- SiBr4 over Ru(0001) partly covered by a (2×2) O adlayer of one-quarter monolayer in hcp threefold hollows, associative (non-dissociative) adsorption at 0.99 nm⁻²: r2SCAN+rVV10 (remark: not checked against measurements; at best metastable, as a reacted form is lower in r2SCAN+rVV10) adsorption energy (negative if bound) -1.89 eV
- SiH2(NMe2)2 adsorbed on amorphous SiO2 with 4.1 OH per nm², associative (non-dissociative) adsorption at 0.69 nm⁻²: ωB97M-V//r2SCAN+rVV10 (remark: the same calculation in r2SCAN+rVV10 missed its lab check; one small patch, and a learned potential made the glass; the surface is metastable, as it has a lower form) adsorption energy (negative if bound) -0.98 eV
- CF2CO(ads) on Ir(211): r2SCAN+rVV10//rev-vdW-DF2 (remark: the same calculation in rev-vdW-DF2 missed its lab check) adsorption energy (negative if bound) -4.00 eV, formation energy (against H2O(g), CH4(g), HF(g) and H2(g)) 3.33 eV
- WOCl4 on the 2×1 Si(100) surface, each dimer half OH- and half H-terminated, with the OH ends all on one side of the row, associative (non-dissociative) adsorption at 0.85 nm⁻²: r2SCAN+rVV10 (remark: not checked against measurements; the gap nearly closes, so it's sensitive to the cell and method) adsorption energy (negative if bound) -1.23 eV
- Si2Cl6 adsorbed on an amorphous Al2O3 surface carrying 7.2 F per nm², associative (non-dissociative) adsorption at 0.90 nm⁻²: HSE06-D3//r2SCAN+rVV10 (remark: not checked against measurements; one small patch, and a learned potential made the glass; the surface is metastable, as it has a lower form) adsorption energy (negative if bound) -0.98 eV
- tricarbonyl(2,3-dimethylbutadiene)ruthenium adsorbed on hydroxylated monoclinic HfO2(-111), with 2.3 terminal OH and 2.3 bridging OH per nm², associative (non-dissociative) adsorption at 0.76 nm⁻²: HSE06-D3//r2SCAN+rVV10 (remark: not checked against measurements) adsorption energy (negative if bound) -1.12 eV
- MoCl5 adsorbed on Mo(110) with a precoverage of 3.6 C2H5 nm⁻², slab cell with a surface area of 1.12 nm²: optB88-vdW//rev-vdW-DF2 (remark: the same calculation in rev-vdW-DF2 missed its lab check on clean surfaces; the layer rearranges into a higher form than its reference, and a lower one may exist; it may split as it lands) adsorption energy (negative if bound) -5.87 eV
- HexSH adsorbed on β-Si3N4(0001) with 6.0 NH2 and 6.0 NH per nm², associative (non-dissociative) adsorption at 0.67 nm⁻²: r2SCAN+rVV10 (remark: not checked against measurements) adsorption energy (negative if bound) -0.64 eV